Calculated properties

crystal; symmetry; case; theory; formation energy E_f [eV]
cassiterite (tin dioxide); -; neutral tin vacancy, (001) biaxial strain ε = +3%, 24-atom cell, O-rich limit; MACE-MPA-0 (machine-learned potential); 6.25
La2NiZnSb4; P-4m2; neutral Zn vacancy, 32-atom cell, from the pure elements; PET-OMat-S (machine-learned potential); -0.11
Zr₂Ta₃; R-3m, #166; neutral zirconium vacancy, Zr-rich limit, 35-atom supercell; PBEsol; 0.45
lanthanum yttrium oxide; P3m1, #156; neutral oxygen vacancy (site 3 of 9), 45-atom supercell, referenced to the pure elements; PBEsol; 6.02